Calculated properties

LaRuSnSi (space group P21/m)
functional: PBEsol
formation energy: -0.8 eV per atom

Ru<sub>3</sub>Cu<sub>4</sub>Co (space group Amm2, orthorhombic)
functional: PBEsol
remark: doubtful: it relaxed to a cell whose proportions differ from the given one's by over 8%
formation energy: 0.3 eV per atom

Ti<sub>4</sub>AlC<sub>2</sub>Te (space group P-6m2, hexagonal)
functional: OFR2
formation energy: -0.8 eV per atom

Cd<sub>3</sub>NbAu<sub>4</sub> (space group P4/mmm, tetragonal)
functional: PBEsol
formation energy: -0.2 eV per atom